First-principles data

compound  symmetry  case  method  remark  formation energy per atom [eV per atom]  measured
Sr2ZnBiAs  Cmc21  -  PBEsol  -  -0.83  -
barium gallium vanadium oxide Ba2GaVO6  #225  -  r2SCAN  -  -2.73  -
ScTiB4  P6/mmm  1 + 1 superlattice  HSE06  doubtful: it includes the strain energy of another functional's geometry  -1.03  -
Al3 Bi4 Ga3 P2  #156  -  optPBE-vdW  -  -0.06  -
cesium rubidium platinum hydride CsRb3Pt2H4  #38  -  PET-MAD-S 1.6 (machine-learned potential)  -  -0.35  -
Ag4 Ge1 Se6 Si1  #8  -  PBEsol  -  -0.17  -
Mg3Zn2Te5  I-4m2  -  PET-OMat-S (machine-learned potential)  -  -0.71  -
WTiSiGe3  C2  -  PBEsol  -  -0.29  -
Al2 As3 Ga4 Sb3  #115  -  LAK  doubtful: it includes the strain energy of another functional's geometry  -0.34  -
tungsten boride W2B  #140  -  HSE06  -  -0.27  formation enthalpy -66.9 kJ/mol, or -0.231 eV/atom (tetragonal, 298 K)
Sc2AlO  P63/mmc  -  PBEsol  -  -1.74  -
hafnium molybdenum nitride Hf3MoN4  #25  -  PBEsol  -  -1.46  -
LiScNiSi  F-43m  -  PBEsol  -  -0.68  -
FrAgCu2Te2  C2/m  -  PBEsol  -  -0.19  -
Al2RuPd  Fm-3m  -  HSE06  -  -0.99  -
Ag2HfAs2  P-3m1  -  LDA  doubtful: it includes the strain energy of another functional's geometry  -0.25  -
Na3In2GaO6  C2/m  -  r2SCAN  -  -1.84  -
Mg-Ir-Rh compound Mg6Ir2Rh  #164  -  LDA  -  -0.34  -
magnesium ruthenium arsenide MgRuAs  #129  -  LDA  -  -0.43  -
lanthanum palladium silicide La2Pd2Si  #71  -  HSE06  doubtful: it includes the strain energy of another functional's geometry  -0.97  -
TlHGeF6  P1  -  r2SCAN  doubtful: it includes the strain energy of another functional's geometry  -2.30  -
Au2 Sb1 Te1  #187  -  WC  -  0.01  -
scandium indium nitride ScInN2  #38  -  PBEsol  -  -0.89  -
silver germanide Ag8Ge  #139  -  vdW-DF-cx  -  0.03  -
CaNiRuGe2  I-4m2  -  LDA  -  -0.58  -
Li2 S1 Se3 Tl2  #5  -  r2SCAN+D4  doubtful: it includes the strain energy of another functional's geometry  -0.75  -
Ag1 N1 O3  #167  -  r2SCAN  -  -0.29  Ag1 N1 O3 (Pbca): formation enthalpy -124.4 kJ/mol (298 K)
Ti2InSi  P4/mmm  -  MS1  -  -0.38  -
Ba2 Ca1 O6 Se1  #225  -  r2SCAN  -  -2.38  -
Pt-In compound Pt7In  #225  -  LDA  -  -0.19  -
Nb-Mo-Ir-Al compound Nb2Mo4IrAl  #6  -  PET-OMAD-S (machine-learned potential)  -  -0.25  -
Mg-Cu-Al compound MgCuAl  #189  -  PBEsol  -  -0.13  -